- tin lead germanide (SnPbGe2) [R3m]: WC N(E) within ~0.2 eV of EF 0.138 states/eV per atom
- intermetallic Pd2In3 [P-3m1]: LAK N(E) within ~0.2 eV of EF 0.250 states/eV per atom
- intermetallic LuNi5 [P6/mmm], ε_biax = +2.4% in the (11-20) plane: r2SCAN N(E) within ~0.2 eV of EF 0.759 states/eV per atom, spin polarization ratio near the Fermi energy -52.86 %, maximum site-projected spin moment 0.457 μ_B
- PtNiGeSi [P21/m]: r2SCAN N(E) within ~0.2 eV of EF 0.355 states/eV per atom